Computed values

According to PET-MAD-S 1.6 (machine-learned potential), Cs₂CuGaI₆ (No. 225) (remark: without LO-TO splitting) has a maximum zone-center phonon frequency (no LO-TO splitting) of 128 cm^-1.

According to PBEsol, a 2D sheet of BiSbSe₃ (remark: without LO-TO splitting) has a maximum zone-center phonon frequency (no LO-TO splitting) of 201 cm^-1.

At the PET-OMat-S (machine-learned potential) level, Cu₄PtNi₂Al (No. 166) (remark: without LO-TO splitting) shows a maximum zone-center phonon frequency (no LO-TO splitting) of 311 cm^-1.

At the PBE level, B1 HfC (remark: without LO-TO splitting) shows a maximum zone-center phonon frequency (no LO-TO splitting) of 433 cm^-1.

According to PBEsol, InAlPSb (No. 25) (-1.2% [001] uniaxial strain) (remark: without LO-TO splitting) has a maximum zone-center phonon frequency (no LO-TO splitting) of 368 cm^-1.

According to PET-MAD-S 1.6 (machine-learned potential), RbAsTe₂ (No. 127) (remark: without LO-TO splitting) has a maximum zone-center phonon frequency (no LO-TO splitting) of 181 cm^-1.

According to r2SCAN+D3(BJ), SnF2Br2 (Cmmm) (-1.2% biaxial strain in the (010) plane) (remark: without LO-TO splitting) has a maximum zone-center phonon frequency (no LO-TO splitting) of 482 cm^-1.

According to PBE, cubic Sr₂ZnMoO₆ (under an applied pressure of 7.5 GPa) (remark: without LO-TO splitting) has a maximum zone-center phonon frequency (no LO-TO splitting) of 847 cm^-1.

According to PBEsol, MgTi (R-3m) (remark: without LO-TO splitting) has a maximum zone-center phonon frequency (no LO-TO splitting) of 269 cm^-1.

According to LDA, NiAs-type NbS (No. 194) (under biaxial strain of +3% in the (0001) plane) (remark: without LO-TO splitting) has a maximum zone-center phonon frequency (no LO-TO splitting) of 391 cm^-1.

According to PBEsol, a 2D sheet of Sb₂SeTe₂ (remark: without LO-TO splitting) has a maximum zone-center phonon frequency (no LO-TO splitting) of 186 cm^-1.

According to r2SCAN, Mg₃SSe₂ (No. 119) (remark: without LO-TO splitting) has a maximum zone-center phonon frequency (no LO-TO splitting) of 359 cm^-1.

At the PBEsol level, GaBAsSb (Pmm2) (remark: without LO-TO splitting) shows a maximum zone-center phonon frequency (no LO-TO splitting) of 561 cm^-1.

According to revPBE, Pd₃Li (No. 221) (in the Pd₃Sn lattice) (remark: without LO-TO splitting) has a maximum zone-center phonon frequency (no LO-TO splitting) of 244 cm^-1.

At the vdW-DF-cx level, Sc2F3Br3 (R3) (remark: without LO-TO splitting) shows a maximum zone-center phonon frequency (no LO-TO splitting) of 402 cm^-1.

At the SevenNet-0 (machine-learned potential) level, ZrCoAs (No. 216) (remark: without LO-TO splitting) shows a maximum zone-center phonon frequency (no LO-TO splitting) of 203 cm^-1.